Calculated properties

Within LDA on r2SCAN+rVV10 geometries, a polar Pca2_1 Hf0.5Zr0.5O2(001) slab between the (110) faces of two molybdenum electrodes shorted together (8 cation planes thick, ordered alloy, bcc Mo strained to fit the film, abrupt single-domain model, polarization counted from cubic fluorite, with Hf in place of all the outermost cations at its top interface, polarized away from the top interface) (remark: not checked against measurements) is found to have an out-of-plane electric field in the film (negative if it opposes the polarization) of 0.5 MV/cm.
a polar Pca2_1 Hf0.5Zr0.5O2(001) slab between the (110) faces of two tungsten electrodes shorted together (8 cation planes thick, ordered alloy, bcc W strained to fit the film, abrupt single-domain model, polarization counted from cubic fluorite, with Sr in place of all the outermost cations and 1 O removed for each outermost cation at its top interface, polarized toward the top interface) was studied in TASK on r2SCAN+rVV10 geometries (remark: not checked against measurements; the film became distorted at an interface), where its out-of-plane electric field in the film (negative if it opposes the polarization) equals 3.6 MV/cm.
a metal-ferroelectric-metal stack of (111)-oriented Pca2_1 Hf0.5Zr0.5O2 and Pt(111) electrodes at zero bias (6 cation planes thick, ordered alloy, fcc Pt strained to fit the film, abrupt single-domain model, polarization counted from cubic fluorite, with 1/2 O removed for each outermost cation at its top interface, polarized toward the top interface) was studied in PBEsol on r2SCAN+rVV10 geometries (remark: not checked against measurements; an electrode reconstructed), where its out-of-plane electric field in the film (negative if it opposes the polarization) equals -1.4 MV/cm.
a zero-bias junction of FE Hf0.5Zr0.5O2(001) (Pca2_1) with Ti-terminated TiN(111) on both sides (8 cation planes thick, ordered alloy, rock-salt TiN strained to fit the film, single domain, polarization counted from cubic fluorite, with Al in place of all the outermost cations and 1/2 O removed for each outermost cation at its top interface, polarized away from the top interface) was studied in TASK on r2SCAN+rVV10 geometries (remark: not checked against measurements; the film became distorted at an interface), where its out-of-plane electric field in the film (negative if it opposes the polarization) equals -7.0 MV/cm.
Within LDA on r2SCAN+rVV10 geometries, a metal-ferroelectric-metal stack of (111)-oriented Pca2_1 Hf0.5Zr0.5O2 and Rh(111) electrodes at zero bias (6 cation planes thick, ordered alloy, fcc Rh strained to fit the film, abrupt single-domain model, polarization counted from cubic fluorite, with 1 O added for each outermost cation at its top interface, polarized away from the top interface) (remark: not checked against measurements) is found to have an out-of-plane electric field in the film (negative if it opposes the polarization) of -3.6 MV/cm.
Within RPBE on r2SCAN+rVV10 geometries, a polar Pca2_1 HfO2(111) slab between the (0001) faces of two ruthenium electrodes shorted together (6 cation planes thick, hcp Ru strained to fit the film, abrupt single-domain model, polarization counted from cubic fluorite, with 1/2 O added for each outermost cation at its top interface, polarized toward the top interface) (remark: not checked against measurements) is found to have an out-of-plane electric field in the film (negative if it opposes the polarization) of 3.6 MV/cm.
Within TASK on r2SCAN+rVV10 geometries, a metal-ferroelectric-metal stack of (001)-oriented P4mm BaTiO3 and Al(001) electrodes at zero bias (16 cation planes thick, ending in TiO2 below and BaO above, fcc Al strained to fit the film, started as one domain, polarized toward the top interface, polarity named as it started) (remark: not checked against measurements; the film split into two opposed domains, so its polarization and field are only means; an electrode reconstructed; carriers spilled into the film in r2SCAN+rVV10, so barriers and fields reflect a pinned band edge, not the interface; rough, as the potential in the film isn't linear) is found to have an out-of-plane electric field in the film (negative if it opposes the polarization) of -1.3 MV/cm.
a short-circuited NiSi2(001)/ZrO2(001)/NiSi2(001) capacitor with a ferroelectric Pca2_1 film and Ni-terminated electrodes (8 cation layers thick, fluorite-type NiSi2 strained to match the film, abrupt interfaces, single domain, polarization relative to cubic fluorite) was studied in LDA on r2SCAN+rVV10 geometries (remark: not checked against measurements; the electrode is strained by up to 5.8%), where its out-of-plane electric field in the film (negative if it opposes the polarization) equals 3.3 MV/cm.
a polar Pca2_1 HfO2(001) slab between the (0001) faces of two zirconium electrodes shorted together (hcp zirconium constrained to the film's in-plane cell, film 8 cationic layers thick, one domain, sharp interfaces, polarization defined against the cubic fluorite parent) was studied in r2SCAN+rVV10 (remark: not checked against measurements; the electrode is strained by up to 7.1%; an electrode reconstructed), where its out-of-plane electric field in the film (negative if it opposes the polarization) equals 1.3 MV/cm.
a shorted capacitor of tetragonal (P4mm) PbZr0.5Ti0.5O3 (001) between Ni-ended NiAl(001) electrodes (17 cation planes thick, ending in PbO, ordered alloy, CsCl-type NiAl strained to fit the film, abrupt single-domain model) was studied in r2SCAN+rVV10 (remark: not checked against measurements), where its out-of-plane electric field in the film (negative if it opposes the polarization) equals -2.1 MV/cm.
Within LDA on r2SCAN+rVV10 geometries, a short-circuited CoSi2(001)/Hf0.5Zr0.5O2(001)/CoSi2(001) capacitor with a ferroelectric Pca2_1 film and Si-terminated electrodes (8 cation planes thick, ordered alloy, fluorite-type CoSi2 strained to fit the film, abrupt single-domain model, polarization counted from cubic fluorite, with 1/2 O added for each outermost cation at its top interface, polarized toward the top interface) (remark: not checked against measurements; the electrode is strained by up to 5.1%) is found to have an out-of-plane electric field in the film (negative if it opposes the polarization) of -1.9 MV/cm.